DFT results

Compound  Case  Functional  Remark  ΔE_FS of a substitutional solute, bulk RuAl site to RuAl fracture surface (negative if bound) [eV]
Ta substituting for Al at the coincidence interface of RuAl(110) with Ti-terminated TiN(111)  one solute atom per 1.64 nm², matched at 13:21 surface cells, rotated by 11.3°, TiN strained by 1.7% and -1.2%  r²SCAN  not checked against measurements; an idealized interface, with no sites tried inside the TiN; the conductor would break within itself first  -0.10